| crystal | symmetry | case | theory | remark | result |
|---|---|---|---|---|---|
| InBiO2 | R-3m | - | HSEsol | doubtful | density of states within about 0.4 eV of the Fermi level 0.173 states/eV per atom |
| orthorhombic PtCo2Rh3Al6 | Cmmm | - | GGA-PBEsol | - | density of states within about 0.4 eV of the Fermi level 0.436 states/eV per atom; spin polarisation near the Fermi level 11.97 %; largest spin moment on one atom 0.447 μB; energy of mixing from PtCo5Al6 and PtRh5Al6 in the Cmmm structure 12.11 meV/atom |
| Pt2NiAgCu8 | P2/m | neutral Cu-on-Pt antisite, 24-atom cell | r2SCAN+SOC | - | density of states within about 0.4 eV of the Fermi level 0.474 states/eV per atom |
| cubic PtCu3 | Pm-3m | Ta dopant on a Cu site, 1 out of 24 | r²SCAN | - | density of states within about 0.4 eV of the Fermi level 0.306 states/eV per atom |
| Hf2NbTe6 | - | neutral Te vacancy (next to 3 Hf) in a sheet, 27 atoms per supercell | GGA-PBEsol | - | density of states within about 0.4 eV of the Fermi level 0.466 states/eV per atom |
| orthorhombic Mo2Co3Si4 | Imm2 | - | BEEF-vdW | - | density of states within about 0.4 eV of the Fermi level 0.699 states/eV per atom |
| tetragonal LaRhNiGa2 | P4/nmm | neutral Ga vacancy (5-fold site), 30 atoms per supercell | GGA-PBEsol | - | density of states within about 0.4 eV of the Fermi level 0.593 states/eV per atom |
| monoclinic RuCo2CuAl4 | C2/m | Ir dopant on a Co site, 1 out of 8 | AM05 | - | density of states within about 0.4 eV of the Fermi level 0.406 states/eV per atom |
| hexagonal Ta4B3Sn | P63/mmc | neutral B vacancy (site 2 of 2), 48 atoms per supercell | GGA-PBEsol | - | density of states within about 0.4 eV of the Fermi level 0.303 states/eV per atom |
| orthorhombic TaRuPtPd | Pmmm | neutral Pt antisite on the Ta site, 32 atoms per supercell | HISS | - | density of states within about 0.4 eV of the Fermi level 0.529 states/eV per atom |
| NbMoS2Se2 | - | sheet | GGA-PBEsol | - | density of states within about 0.4 eV of the Fermi level 0.564 states/eV per atom |
| tetragonal CaRuPtSi2 | I-4m2 | - | rev-vdW-DF2 | - | density of states within about 0.4 eV of the Fermi level 0.352 states/eV per atom |
| tetragonal ordered Sr0.5Ca1.5Zn | P4mm | Cu dopant on a Zn site (next to 4 Ca and 4 Sr), 1 out of 8 | HSE | - | density of states within about 0.4 eV of the Fermi level 0.705 states/eV per atom |
| Sr2Fe3O3S2 | Pbam | neutral O vacancy (6-fold site), 40-atom cell | HSE | - | density of states within about 0.4 eV of the Fermi level 0.049 states/eV per atom; spin polarisation near the Fermi level -98.42 %; net spin moment of the cell 46 μB; largest spin moment on one atom 3.438 μB |
| orthorhombic La4PtNi3 | Pmm2 | - | LDA (VWN) | - | density of states within about 0.4 eV of the Fermi level 0.829 states/eV per atom |
| La2FeZnC | P4/mmm | - | vdW-DF2 | - | density of states within about 0.4 eV of the Fermi level 0.721 states/eV per atom |
| RhNiSi2 | P4mm | Sb substituting for Si (next to 4 Ni, 2 Rh and 4 Si), 1 in 16 | r²SCAN | - | density of states within about 0.4 eV of the Fermi level 0.311 states/eV per atom |
| tetragonal Pd5CdP | P4/mmm | - | SCAN+rVV10 | - | density of states within about 0.4 eV of the Fermi level 0.398 states/eV per atom |
| tetragonal La2YPt2 | P4/mbm | - | vdW-DF-cx | - | density of states within about 0.4 eV of the Fermi level 0.959 states/eV per atom |
| trigonal Sr2Au6Ge3 | P31m | In dopant on an Au site (3-fold site), 1 out of 18 | r²SCAN | - | density of states within about 0.4 eV of the Fermi level 0.355 states/eV per atom |
| triclinic Ti2TaMoC3 | P-1 | - | r2SCAN+SOC | - | density of states within about 0.4 eV of the Fermi level 0.415 states/eV per atom |
| monoclinic Ca3YNi8 | Cm | - | HSE | - | density of states within about 0.4 eV of the Fermi level 0.507 states/eV per atom |
| Zr3TiN4 | P-1 | P substituting for N (next to 1 Ti and 5 Zr), 1 in 16 | HISS | - | density of states within about 0.4 eV of the Fermi level 0.314 states/eV per atom |
| LaZnIn | P63mc | Cd substituting for Zn, 1 in 8 | r2SCAN+SOC | - | density of states within about 0.4 eV of the Fermi level 0.253 states/eV per atom |
| Pd4Ge | Cmmm | neutral Pd-on-Ge antisite, 30-atom cell | HSE | - | density of states within about 0.4 eV of the Fermi level 0.394 states/eV per atom |
| trigonal Ba2LaFe3O9 | P-3m1 | neutral O vacancy (site 2 of 2), 45 atoms per supercell | vdW-DF-C09 | - | density of states within about 0.4 eV of the Fermi level 0.361 states/eV per atom; spin polarisation near the Fermi level -44.03 %; net spin moment of the cell 32.07 μB; largest spin moment on one atom 3.134 μB |
| rhombohedral YSc2Pd4Zn | R-3m | La dopant on an Y site, 1 out of 4 | r2SCAN+SOC | - | density of states within about 0.4 eV of the Fermi level 0.588 states/eV per atom |
| trigonal Mg3Y3PtSi2 | P31m | As dopant on a Si site, 1 out of 12 | r²SCAN | - | density of states within about 0.4 eV of the Fermi level 0.320 states/eV per atom |
| trigonal Ga3N2P | P3m1 | Si dopant on a Ga site (next to 1 N), 1 out of 12 | HSE | - | density of states within about 0.4 eV of the Fermi level 0.103 states/eV per atom |
| rhombohedral Co3Cu2Al2 | R3m | - | optB88-vdW | - | density of states within about 0.4 eV of the Fermi level 0.850 states/eV per atom; spin polarisation near the Fermi level -46.70 %; largest spin moment on one atom 1.639 μB |
| trigonal RuIrPd | P3m1 | neutral Ir vacancy (site 1 of 2), 54 atoms per supercell | r²SCAN | - | density of states within about 0.4 eV of the Fermi level 1.050 states/eV per atom |
| monoclinic In7N3P3As | Cm | Si dopant on a P site (site 1 of 3), 1 out of 6 | GGA-PBEsol | doubtful: it relaxed to a cell whose proportions differ from the given one's by over 8% | density of states within about 0.4 eV of the Fermi level 0.096 states/eV per atom |